Simulation summary

Q: What does DFT (r2SCAN) give for trigonal ScHf2N3(10-13) [P-3m1, no. 164]?
A: The work function is 2.68 eV.

Task: estimate the DFT (r2SCAN) result for the (0001) surface of V4S7 [P-3].
Answer: work function 5.10 eV

Q: What does DFT (r2SCAN) give for orthorhombic RhIr3O8(310) [Cmmm, no. 65]?
A: The work function is 5.84 eV.

Q: What does r2SCAN+rVV10 give for the (110) surface of TaNbAs2 [Imm2]?
A: The work function is 4.20 eV.

Task: estimate the DFT (r2SCAN) result for hexagonal TiMoN2(10-11) [P6_3/mmc, no. 194].
Answer: work function 2.90 eV

Task: estimate the DFT (PBEsol) result for tetragonal CaAu2Ga8(114) [I4/mmm, no. 139].
Answer: work function 4.17 eV

Task: estimate the DFT (r2SCAN) result for the (331) surface of ScZrRu2 [Fm-3m].
Answer: work function 3.78 eV

Task: estimate the DFT (r2SCAN) result for the (021) surface of Ni2RhIr2 [Cmcm].
Answer: work function 5.13 eV

Task: estimate the DFT (r2SCAN) result for orthorhombic Na5Sb(111) [Pmmn, no. 59].
Answer: work function 2.35 eV

Q: What does DFT (r2SCAN) give for orthorhombic NaYB8(100) [Cmmm, no. 65]?
A: The work function is 2.68 eV.

Task: estimate the DFT (r2SCAN) result for monoclinic Ni4BeSi(310) [C2/m, no. 12] (non-spin-polarized).
Answer: work function 5.09 eV

Q: What does r2SCAN+rVV10 give for tetragonal Y2RhIrTe2(110) [I-42d, no. 122]?
A: The work function is 3.35 eV.

Task: estimate the DFT (r2SCAN) result for hexagonal Mn5Si3(0001) [P6_3/mcm, no. 193].
Answer: work function 3.46 eV

Q: What does DFT (r2SCAN) give for hexagonal Os3IrB4(11-20) [P-6m2, no. 187]?
A: The work function is 5.03 eV.

Task: estimate the DFT (r2SCAN) result for monoclinic ScVCoB6(11-5) [P2/m, no. 10] (non-spin-polarized).
Answer: work function 4.61 eV

Task: estimate the DFT (r2SCAN) result for tetragonal Re5Al3(001) [P4/nmm, no. 129].
Answer: work function 2.71 eV